Task: estimate the TPSS result for BaSrTiRuO6 (space group P4mm) (1/1 SL).
Answer: degree of spin polarisation around EF 4.86 %